First-principles data

When Zr–O bond cleavage in Zr(OH)₃-OZr(OH)₃ (a cluster model of ZrO₂) by H₃PO₄ in aqueous solution (no extra explicit H2O, [etchant] = 1 M, pathway where the new group coordinates to the metal first) is calculated with ωB97M-V/SMD//B3LYP-D4 (remark: this method missed its lab check; includes the metal's uptake of water; the metal may hold too few waters; forms with a further bridge, which can be much lower, were left out), the relative electronic energy of intermediate 3 (bond intact, new non-water group bound to the metal) vs. separated reactants is -120.3 kJ mol⁻¹, the electronic energy of the fourth transition state relative to the separated reactants (Zr-O forms) is -109.0 kJ/mol, the electronic energy of the fourth intermediate relative to the separated reactants (with the bond whole and a new group other than water on the metal) is -149.1 kJ/mol, the electronic energy ΔE of transition state 5 (Zr–O scission) with respect to the free reactants is -106.8 kJ mol⁻¹ and the electronic energy of the product complex relative to the isolated reactants is -107.2 kJ mol⁻¹.